Relaxed structures from a DFT study of As on Ga's site at the P core of the 30° Shockley partial in GaP (F-43m)

They can include metastable forms and reference structures, such as a clean host or a free molecule. Learned potentials proposed many of the starting structures, and made any amorphous part.

The defect in the dipole's cell (AsGa287P288), relaxed in r2SCAN:
576
Lattice="20.6184 -18.908 0.9328 19.5518 18.908 -0.8187 0 0 15.4207" pbc="T T T"
P 12.019 9.046 -0.349
Ga 27.623 9.845 -0.272
P 16.541 5.902 -0.18
Ga 25.444 6.679 -0.195
P 18.748 9.041 -0.155
P 25.415 9.038 -0.197
Ga 14.264 9.825 -0.226
P 14.288 12.19 -0.197
Ga 23.291 3.533 -0.095
P 23.227 5.893 -0.145
Ga 18.773 6.681 -0.146
Ga 20.976 9.825 -0.147
P 20.982 12.188 -0.107
Ga 16.531 12.971 -0.122
Ga 23.205 12.976 -0.131
P 16.593 15.331 -0.035
P 23.238 15.344 -0.047
Ga 18.833 16.133 -0.005
Ga 12.503 -2.798 0.229
Ga 25.83 -2.747 0.224
Ga 10.325 -6.05 0.43
P 10.358 -3.74 0.397
P 30.427 -3.451 0.387
Ga 30.409 -5.838 0.478
P 8.074 -6.718 0.58
Ga 5.907 -2.782 0.739
Ga 32.693 -2.703 0.829
P 6.049 -0.377 0.974
Ga 3.839 0.423 1.025
P 39.634 -0.407 1.075
Ga 37.431 0.398 1.125
P 32.866 -0.357 1.233
P 4.054 2.776 1.177
Ga 6.319 3.508 1.216
P 9.249 -0.571 1.302
P 6.394 5.876 1.331
Ga 33.162 3.604 1.442
P 33.2 5.954 1.475
Ga 8.645 6.648 1.492
P 10.994 2.682 1.612
P 30.951 2.888 1.608
P 13.164 5.89 1.649
Ga 28.76 6.736 1.61
P 28.746 9.084 1.631
Ga 10.895 9.854 1.555
Ga 13.216 3.529 1.72
P 26.562 5.906 1.723
Ga 15.404 6.678 1.733
P 15.388 9.04 1.715
Ga 24.309 9.826 1.741
P 24.408 2.749 1.836
P 17.729 2.75 1.83
Ga 19.953 3.534 1.843
Ga 26.617 3.543 1.775
P 19.89 5.893 1.789
Ga 22.114 6.678 1.783
P 22.088 9.039 1.776
Ga 17.624 9.822 1.77
P 17.638 12.183 1.808
P 24.309 12.189 1.778
Ga 19.868 12.971 1.829
P 28.888 -0.392 1.88
Ga 11.305 0.34 1.892
Ga 24.538 0.389 1.931
P 19.915 15.332 1.916
Ga 22.138 16.135 1.906
P 15.655 -0.396 2.004
P 22.327 -0.403 1.964
Ga 17.865 0.395 1.974
P 18.007 -16.142 2.125
Ga 20.228 -15.342 2.096
P 20.237 -3.543 2.093
Ga 15.779 -2.754 2.108
Ga 22.461 -2.761 2.1
P 20.294 -12.982 2.166
Ga 15.863 -12.181 2.22
Ga 22.524 -12.194 2.177
P 15.869 -9.825 2.237
P 22.551 -9.833 2.199
Ga 24.788 -9.058 2.245
Ga 18.089 -9.042 2.196
P 18.07 -6.684 2.173
P 24.781 -6.695 2.214
Ga 13.615 -5.912 2.242
Ga 20.293 -5.901 2.162
P 13.573 -3.553 2.186
P 26.975 -3.539 2.193
Ga 9.214 -2.795 2.216
Ga 29.206 -2.711 2.237
Ga 30.939 0.63 2.241
Ga 27.017 -5.901 2.285
P 29.282 -9.877 2.388
Ga 11.421 -9.066 2.363
P 11.407 -6.716 2.381
P 31.534 -6.673 2.441
Ga 6.972 -5.926 2.529
P 7.012 -3.563 2.61
Ga 33.785 -5.914 2.652
P 33.838 -3.551 2.738
Ga 36.102 -2.778 2.833
P 2.706 -0.403 2.902
As 7.371 0.225 2.931
Ga 0.511 0.407 2.929
P 36.334 -0.419 3.036
Ga 34.141 0.361 3.13
P 7.449 2.654 3.16
P 34.245 2.752 3.326
Ga 32.097 6.724 3.421
Ga 9.779 3.397 3.473
Ga 29.886 3.699 3.547
P 9.759 5.799 3.452
P 29.859 6.023 3.538
P 12.01 9.029 3.508
Ga 12.006 6.645 3.552
Ga 14.254 9.82 3.631
Ga 27.636 9.844 3.577
P 14.352 2.742 3.687
P 27.728 2.759 3.695
Ga 16.591 3.529 3.738
P 16.53 5.889 3.675
P 23.233 5.895 3.707
Ga 18.764 6.672 3.71
Ga 25.45 6.688 3.656
P 18.743 9.033 3.699
P 25.421 9.047 3.656
Ga 20.971 9.82 3.708
P 14.275 12.189 3.661
P 20.978 12.182 3.745
Ga 16.518 12.968 3.738
Ga 23.202 12.973 3.721
Ga 27.803 0.374 3.823
P 21.079 2.746 3.779
Ga 23.293 3.534 3.757
P 16.57 15.33 3.831
P 23.239 15.338 3.804
P 19.008 -0.4 3.893
P 25.608 -0.406 3.897
Ga 14.461 0.39 3.895
Ga 21.214 0.388 3.881
Ga 18.806 16.132 3.856
P 21.321 -16.135 4.021
Ga 23.554 -15.329 4.038
P 16.904 -3.547 4.033
Ga 19.117 -2.758 4.01
P 12.212 -0.416 3.973
Ga 16.899 -15.348 4.069
P 16.961 -12.983 4.131
P 23.636 -12.974 4.11
Ga 19.182 -12.194 4.1
P 19.2 -9.832 4.121
Ga 21.428 -9.048 4.123
P 21.414 -6.689 4.099
Ga 16.956 -5.904 4.101
Ga 23.646 -5.911 4.126
P 23.592 -3.552 4.051
Ga 12.44 -2.766 4.103
Ga 25.82 -2.757 4.087
Ga 25.883 -12.211 4.172
P 25.919 -9.843 4.186
Ga 14.761 -9.048 4.174
P 14.741 -6.693 4.155
P 28.174 -6.674 4.238
P 30.441 -3.448 4.237
P 12.548 -9.841 4.257
Ga 28.162 -9.054 4.288
Ga 10.261 -5.873 4.289
Ga 30.414 -5.837 4.331
P 10.213 -3.476 4.264
P 8.069 -6.708 4.432
Ga 5.9 -2.753 4.573
Ga 32.729 -2.734 4.671
Ga 31.007 0.626 4.722
P 5.932 -0.376 4.807
Ga 3.755 0.427 4.861
P 39.567 -0.406 4.953
Ga 37.367 0.398 5.012
P 4.037 2.774 5.033
P 33.056 -0.414 5.077
Ga 6.308 3.505 5.101
P 6.386 5.877 5.167
Ga 33.184 3.608 5.276
P 33.209 5.956 5.328
Ga 8.639 6.645 5.343
P 30.987 2.872 5.425
Ga 10.892 9.854 5.409
P 10.939 2.665 5.498
P 13.148 5.87 5.51
Ga 28.756 6.742 5.489
P 28.744 9.086 5.493
Ga 13.195 3.503 5.583
Ga 26.609 3.546 5.61
P 19.889 5.889 5.642
P 26.558 5.909 5.578
Ga 15.393 6.665 5.587
Ga 22.113 6.671 5.635
P 15.381 9.029 5.568
P 22.081 9.03 5.63
Ga 17.62 9.813 5.623
Ga 24.302 9.812 5.595
P 24.29 12.168 5.634
P 29.065 -0.342 5.725
P 17.732 2.747 5.68
P 24.402 2.748 5.691
Ga 19.956 3.53 5.695
P 17.635 12.175 5.659
Ga 19.864 12.965 5.681
P 15.668 -0.404 5.795
P 22.307 -0.407 5.832
Ga 17.875 0.391 5.791
Ga 24.508 0.388 5.81
P 19.908 15.327 5.764
Ga 22.129 16.133 5.751
Ga 15.782 -2.762 5.946
P 17.988 -16.141 5.985
Ga 20.212 -15.338 5.958
P 20.288 -12.978 6.024
Ga 22.518 -12.187 6.038
P 18.07 -6.685 6.032
Ga 20.292 -5.903 6.02
P 13.578 -3.566 6.009
P 20.235 -3.546 5.952
P 26.998 -3.522 6.045
Ga 22.457 -2.763 5.958
Ga 11.162 0.352 5.993
Ga 15.869 -12.179 6.073
P 15.872 -9.824 6.094
P 22.55 -9.827 6.056
Ga 24.79 -9.051 6.1
Ga 18.091 -9.043 6.054
P 24.788 -6.687 6.069
Ga 13.62 -5.923 6.081
Ga 27.027 -5.889 6.138
Ga 29.235 -2.679 6.085
P 29.279 -9.879 6.239
Ga 11.42 -9.07 6.181
P 11.408 -6.72 6.163
P 31.529 -6.672 6.297
Ga 9.156 -2.876 6.331
Ga 6.95 -5.959 6.38
Ga 33.779 -5.912 6.518
P 6.946 -3.609 6.464
P 33.823 -3.548 6.617
Ga 36.082 -2.767 6.702
P 2.666 -0.406 6.75
Ga 0.489 0.409 6.78
Ga 7.033 0.413 6.753
P 36.26 -0.403 6.938
P 9.13 -0.588 7.039
P 7.449 2.736 7.039
Ga 34.051 0.42 7.053
P 34.231 2.785 7.194
Ga 9.754 3.46 7.344
P 9.764 5.842 7.312
Ga 32.091 6.725 7.272
Ga 29.893 3.595 7.382
P 29.874 5.954 7.384
Ga 12.009 6.663 7.41
P 12.015 9.041 7.363
Ga 27.623 9.836 7.433
P 14.375 2.74 7.539
P 27.71 2.775 7.54
P 16.535 5.895 7.529
Ga 25.443 6.675 7.513
P 25.413 9.033 7.512
Ga 14.26 9.821 7.485
P 14.284 12.187 7.514
Ga 27.882 0.421 7.617
P 21.075 2.743 7.636
Ga 16.601 3.539 7.588
Ga 23.291 3.531 7.614
P 23.226 5.89 7.564
Ga 18.768 6.674 7.563
P 18.741 9.033 7.554
Ga 20.969 9.815 7.562
P 20.969 12.176 7.601
Ga 16.525 12.968 7.59
Ga 23.189 12.96 7.576
P 18.973 -0.4 7.749
P 25.669 -0.394 7.724
Ga 14.625 0.393 7.728
Ga 21.186 0.384 7.741
P 16.583 15.328 7.678
P 23.208 15.32 7.655
Ga 18.82 16.131 7.712
P 12.467 -0.449 7.795
P 21.315 -16.134 7.876
Ga 16.896 -15.343 7.933
Ga 23.549 -15.328 7.898
P 16.892 -3.545 7.887
P 23.601 -3.546 7.903
Ga 19.107 -2.757 7.864
Ga 25.831 -2.748 7.934
P 16.96 -12.98 7.99
P 23.633 -12.973 7.966
Ga 19.181 -12.192 7.961
Ga 25.884 -12.217 8.025
P 19.203 -9.831 7.978
P 25.918 -9.847 8.039
Ga 14.752 -9.051 8.028
Ga 21.43 -9.046 7.981
P 14.73 -6.693 8.009
P 21.419 -6.686 7.954
Ga 16.948 -5.904 7.955
Ga 23.651 -5.906 7.98
Ga 12.496 -2.814 7.952
P 12.531 -9.827 8.106
Ga 28.16 -9.056 8.142
P 28.17 -6.676 8.094
Ga 10.319 -6.058 8.137
P 10.345 -3.742 8.12
P 30.427 -3.451 8.097
Ga 30.409 -5.838 8.188
P 8.07 -6.73 8.28
Ga 5.861 -2.792 8.417
Ga 32.694 -2.702 8.541
P 5.886 -0.417 8.602
Ga 3.739 0.429 8.69
P 39.599 -0.409 8.819
P 32.87 -0.356 8.948
Ga 37.408 0.398 8.855
P 4.049 2.778 8.885
Ga 6.322 3.544 8.955
P 6.384 5.904 9.039
Ga 33.162 3.604 9.153
P 33.2 5.953 9.184
Ga 8.641 6.661 9.207
P 9.209 -0.602 9.31
P 10.989 2.696 9.321
P 30.951 2.888 9.32
Ga 28.759 6.733 9.32
P 28.744 9.08 9.34
Ga 10.896 9.859 9.265
Ga 13.22 3.53 9.429
P 13.165 5.891 9.361
P 26.561 5.904 9.433
Ga 15.405 6.678 9.443
P 15.388 9.04 9.425
Ga 24.304 9.814 9.449
P 17.731 2.748 9.537
P 24.408 2.747 9.545
Ga 26.617 3.541 9.485
P 19.889 5.89 9.498
Ga 22.112 6.673 9.492
P 22.082 9.032 9.485
Ga 17.625 9.821 9.48
P 17.638 12.183 9.518
P 24.298 12.172 9.483
Ga 19.869 12.97 9.54
P 28.888 -0.392 9.591
Ga 24.539 0.388 9.64
Ga 19.954 3.532 9.552
P 19.917 15.331 9.626
Ga 22.142 16.132 9.614
P 15.67 -0.403 9.699
P 22.328 -0.405 9.67
Ga 11.311 0.368 9.65
Ga 17.875 0.392 9.675
P 17.997 -16.141 9.841
Ga 20.218 -15.338 9.817
P 20.239 -3.544 9.801
Ga 15.788 -2.762 9.814
Ga 22.462 -2.762 9.809
P 20.29 -12.979 9.882
Ga 15.863 -12.182 9.931
Ga 22.52 -12.19 9.898
P 15.87 -9.827 9.946
P 22.549 -9.831 9.914
Ga 18.09 -9.044 9.907
P 18.071 -6.686 9.883
P 24.781 -6.694 9.925
Ga 13.622 -5.928 9.948
Ga 20.294 -5.902 9.872
P 13.586 -3.57 9.891
P 26.975 -3.539 9.904
Ga 29.206 -2.71 9.947
Ga 24.787 -9.057 9.956
Ga 27.017 -5.901 9.995
Ga 9.194 -2.898 9.977
Ga 30.94 0.629 9.955
P 29.281 -9.867 10.098
Ga 11.425 -9.085 10.064
P 11.416 -6.74 10.075
P 31.534 -6.668 10.151
Ga 6.961 -5.958 10.227
P 6.979 -3.606 10.285
Ga 33.787 -5.912 10.364
Ga 7.215 0.385 10.388
P 33.838 -3.549 10.451
Ga 36.102 -2.778 10.549
P 2.718 -0.407 10.62
Ga 0.523 0.406 10.657
P 36.33 -0.42 10.768
Ga 34.139 0.363 10.852
P 7.507 2.707 10.861
P 34.243 2.755 11.041
Ga 32.097 6.721 11.131
Ga 9.793 3.447 11.182
P 9.78 5.836 11.162
P 29.857 6.024 11.249
P 12.019 9.045 11.218
Ga 29.884 3.7 11.258
Ga 12.019 6.666 11.264
Ga 14.262 9.83 11.341
Ga 27.634 9.839 11.289
P 14.364 2.744 11.395
P 27.727 2.759 11.406
Ga 16.599 3.533 11.446
P 16.535 5.893 11.385
P 23.232 5.894 11.418
Ga 18.768 6.675 11.419
Ga 25.449 6.685 11.367
P 18.746 9.036 11.409
P 25.419 9.043 11.367
Ga 20.974 9.821 11.418
P 14.282 12.197 11.372
Ga 16.526 12.973 11.45
Ga 23.209 12.971 11.429
Ga 27.801 0.374 11.534
P 21.08 2.746 11.489
Ga 23.293 3.533 11.467
P 20.984 12.184 11.454
P 16.582 15.334 11.544
P 23.26 15.336 11.505
P 19.015 -0.4 11.598
P 25.606 -0.406 11.608
Ga 14.513 0.392 11.594
Ga 21.219 0.388 11.588
Ga 18.822 16.133 11.571
P 21.327 -16.135 11.734
P 16.91 -3.549 11.741
Ga 19.121 -2.758 11.719
P 12.29 -0.429 11.659
Ga 16.897 -15.347 11.785
Ga 23.566 -15.337 11.752
P 16.959 -12.982 11.846
P 23.639 -12.978 11.825
Ga 19.18 -12.193 11.817
P 19.199 -9.831 11.835
Ga 21.427 -9.047 11.837
P 21.413 -6.687 11.812
Ga 16.958 -5.906 11.81
Ga 23.646 -5.911 11.838
P 23.591 -3.552 11.762
Ga 12.461 -2.785 11.805
Ga 25.819 -2.757 11.797
Ga 25.884 -12.203 11.89
P 25.918 -9.836 11.899
Ga 14.761 -9.052 11.884
P 14.744 -6.699 11.865
P 28.173 -6.67 11.949
P 30.44 -3.446 11.948
P 12.549 -9.845 11.967
Ga 28.162 -9.048 12.001
Ga 10.279 -5.933 11.989
Ga 30.414 -5.834 12.042
P 10.253 -3.557 11.961
P 8.067 -6.715 12.14
Ga 5.936 -2.784 12.263
Ga 32.729 -2.733 12.383
P 6.17 -0.419 12.396
Ga 31.003 0.628 12.436
Ga 3.938 0.401 12.499
P 39.599 -0.407 12.684
Ga 37.39 0.398 12.736
P 4.092 2.763 12.728
P 33.049 -0.413 12.793
Ga 6.357 3.52 12.788
P 6.401 5.889 12.881
Ga 33.181 3.611 12.99
P 33.206 5.959 13.042
P 30.985 2.874 13.137
Ga 8.65 6.659 13.054
Ga 10.897 9.861 13.119
P 10.969 2.682 13.192
P 13.162 5.884 13.218
Ga 28.754 6.744 13.201
P 28.743 9.089 13.207
Ga 13.211 3.517 13.291
Ga 26.608 3.547 13.322
P 26.557 5.909 13.289
Ga 15.403 6.675 13.297
Ga 22.115 6.674 13.346
P 15.39 9.039 13.278
P 22.084 9.033 13.341
Ga 17.628 9.821 13.334
Ga 24.304 9.814 13.307
P 24.295 12.172 13.346
P 29.061 -0.342 13.437
P 24.401 2.749 13.402
P 17.737 2.751 13.391
Ga 19.959 3.534 13.406
P 19.892 5.893 13.353
P 17.647 12.183 13.371
Ga 19.879 12.975 13.392
P 15.697 -0.402 13.502
P 22.305 -0.406 13.544
Ga 17.895 0.395 13.5
Ga 24.507 0.388 13.522
P 19.939 15.338 13.474
Ga 22.171 16.141 13.457
Ga 11.249 0.362 13.623
P 17.996 -16.14 13.698
Ga 20.221 -15.342 13.67
P 20.292 -12.981 13.737
P 18.068 -6.683 13.745
Ga 20.291 -5.901 13.732
P 13.591 -3.57 13.718
P 20.234 -3.543 13.665
Ga 15.792 -2.76 13.655
Ga 22.457 -2.762 13.67
Ga 15.866 -12.177 13.786
Ga 22.522 -12.19 13.75
P 15.87 -9.822 13.808
P 22.552 -9.829 13.768
Ga 24.791 -9.052 13.816
Ga 18.089 -9.04 13.766
P 24.788 -6.687 13.782
Ga 13.624 -5.927 13.792
P 26.997 -3.521 13.757
Ga 29.234 -2.678 13.796
Ga 11.424 -9.08 13.895
P 11.415 -6.735 13.881
Ga 27.027 -5.888 13.85
P 29.285 -9.869 13.951
P 31.533 -6.666 14.008
Ga 9.194 -2.936 13.981
Ga 6.956 -5.958 14.097
Ga 33.783 -5.909 14.228
P 6.965 -3.607 14.179
P 33.827 -3.545 14.327
Ga 36.087 -2.766 14.411
P 2.828 -0.399 14.436
Ga 7.181 0.393 14.426
P 9.273 -0.643 14.509
Ga 0.6 0.401 14.479
P 36.263 -0.402 14.647
P 7.491 2.727 14.736
Ga 34.053 0.422 14.764
P 34.233 2.786 14.904
P 9.777 5.841 15.018
Ga 32.089 6.73 14.987
Ga 9.785 3.456 15.051
Ga 29.891 3.597 15.094
P 29.873 5.956 15.096
Ga 12.017 6.668 15.118
Ga 27.879 0.422 15.328
P 14.383 2.748 15.25
P 21.075 2.745 15.348
P 27.709 2.775 15.252
Ga 16.606 3.546 15.3
P 25.667 -0.393 15.436
Ga 14.654 0.401 15.431
P 12.51 -0.434 15.475
P 18.972 -0.397 15.468
Ga 21.185 0.386 15.456
P 21.343 -16.139 15.58
Ga 16.899 -15.343 15.642
Ga 23.578 -15.344 15.588
P 16.889 -3.54 15.603
P 23.6 -3.545 15.615
Ga 19.106 -2.754 15.578
P 16.96 -12.98 15.701
P 23.647 -12.985 15.671
Ga 19.181 -12.192 15.67
Ga 25.896 -12.224 15.738
P 19.203 -9.831 15.689
Ga 14.749 -9.045 15.742
Ga 21.429 -9.045 15.69
P 14.727 -6.688 15.726
P 21.418 -6.685 15.665
Ga 16.945 -5.9 15.669
Ga 23.65 -5.905 15.692
P 25.922 -9.852 15.754
P 12.529 -9.822 15.827
P 28.171 -6.676 15.806
Ga 28.163 -9.056 15.854
